Calculated properties

Q: What does scalar-relativistic CCSD(T) give for a two-atom system of uncharged Cl and Os in free space (lowest-energy state found, with respect to the isolated atoms) (remark: not checked against measurements)?
A: The E_int at R = 0.6 Å is 976.0 eV, the E_int at R = 0.7 Å is 575.9 eV, the E_int at R = 0.8 Å is 348.5 eV and the E_int at R = 0.9 Å is 212.5 eV.

Task: estimate the scalar-relativistic ωB97M-V result for a two-atom system of uncharged K and W in free space (lowest-energy state found, with respect to the isolated atoms) (remark: not checked against measurements; lacks spin-orbit coupling, which matters here).
Answer: E_int at R = 1.6 Å 12.74 eV, E_int at R = 1.8 Å 5.811 eV, E_int at R = 2 Å 2.528 eV, E_int at R = 2.2 Å 0.827 eV, E_int at R = 2.4 Å -0.182 eV and E_int at R = 2.6 Å -0.795 eV

Task: estimate the scalar-relativistic r2SCAN result for a two-atom system of uncharged Rb and Xe in free space (lowest-energy state found, with respect to the isolated atoms) (remark: not checked against measurements).
Answer: E_int at R = 3.5 Å 0.128 eV, E_int at R = 3.75 Å 0.064 eV and E_int at R = 4 Å 0.033 eV

Q: What does scalar-relativistic MP2 give for a two-atom system of uncharged Ge and Sb in free space (lowest-energy state found, with respect to the isolated atoms) (remark: not checked against measurements)?
A: The E_int at R = 0.8 Å is 481.2 eV, the E_int at R = 0.9 Å is 292.4 eV, the E_int at R = 1 Å is 179.1 eV, the E_int at R = 1.1 Å is 111.9 eV, the E_int at R = 1.2 Å is 71.19 eV and the E_int at R = 1.3 Å is 45.70 eV.

Task: estimate the scalar-relativistic LDA result for an isolated pair of neutral Ga and I atoms (lowest electronic state found, relative to the separate atoms) (remark: not checked against measurements).
Answer: E_int at R = 1.3 Å 46.86 eV, E_int at R = 1.4 Å 30.20 eV, E_int at R = 1.5 Å 18.94 eV, E_int at R = 1.6 Å 11.24 eV, E_int at R = 1.8 Å 2.311 eV and E_int at R = 2 Å -1.842 eV

Q: What does scalar-relativistic Hartree-Fock give for a two-atom system of uncharged Al and Cu in free space (lowest-energy state found, with respect to the isolated atoms) (remark: not checked against measurements)?
A: The E_int at R = 0.5 Å is 743.3 eV, the E_int at R = 0.6 Å is 429.5 eV, the E_int at R = 0.7 Å is 258.7 eV, the E_int at R = 0.8 Å is 152.2 eV, the E_int at R = 0.9 Å is 90.72 eV and the E_int at R = 1 Å is 55.32 eV.

Task: estimate the scalar-relativistic r2SCAN result for a two-atom system of uncharged C and Si in free space (lowest-energy state found, with respect to the isolated atoms) (remark: not checked against measurements).
Answer: E_int at R = 0.3 Å 917.9 eV, E_int at R = 0.35 Å 639.5 eV, E_int at R = 0.4 Å 453.9 eV, E_int at R = 0.45 Å 328.3 eV, E_int at R = 0.5 Å 242.1 eV and E_int at R = 0.6 Å 139.5 eV

Q: What does scalar-relativistic CCSD(T) give for a two-atom system of uncharged Sr and Hf in free space (lowest-energy state found, with respect to the isolated atoms) (remark: not checked against measurements; lacks spin-orbit coupling, which matters here)?
A: The E_int at R = 1.8 Å is 10.23 eV, the E_int at R = 2 Å is 5.115 eV, the E_int at R = 2.2 Å is 2.798 eV, the E_int at R = 2.4 Å is 1.604 eV, the E_int at R = 2.6 Å is 0.718 eV and the E_int at R = 2.8 Å is 0.269 eV.

Q: What does scalar-relativistic ωB97M-V give for a two-atom system of uncharged Zr and Os in free space (lowest-energy state found, with respect to the isolated atoms) (remark: not checked against measurements; lacks spin-orbit coupling, which matters here)?
A: The E_int at R = 1.8 Å is -2.700 eV and the E_int at R = 2 Å is -4.041 eV.

Q: What does scalar-relativistic MP2 give for a two-atom system of uncharged Mn and W in free space (lowest-energy state found, with respect to the isolated atoms) (remark: not checked against measurements; lacks spin-orbit coupling, which matters here; less sure, as one determinant describes the pair poorly; far from CCSD(T), as second order isn't enough)?
A: The E_int at R = 1.5 Å is -4.793 eV.

Q: What does scalar-relativistic r2SCAN give for an isolated pair of neutral Ne and Ni atoms (lowest electronic state found, relative to the separate atoms) (remark: not checked against measurements)?
A: The E_int at R = 1 Å is 40.46 eV, the E_int at R = 1.1 Å is 24.08 eV, the E_int at R = 1.2 Å is 14.28 eV, the E_int at R = 1.3 Å is 8.541 eV, the E_int at R = 1.4 Å is 5.236 eV and the E_int at R = 1.5 Å is 3.299 eV.

Q: What does scalar-relativistic r2SCAN give for an isolated pair of neutral B and Si atoms (lowest electronic state found, relative to the separate atoms) (remark: not checked against measurements)?
A: The E_int at R = 0.3 Å is 794.6 eV, the E_int at R = 0.35 Å is 561.7 eV, the E_int at R = 0.4 Å is 403.1 eV, the E_int at R = 0.45 Å is 293.9 eV, the E_int at R = 0.5 Å is 217.9 eV and the E_int at R = 0.6 Å is 126.1 eV.